InAlP2 [P-4m2] was studied in vdW-DF-C09, where its hole mass (harmonic mean over directions) equals 0.253 m_e.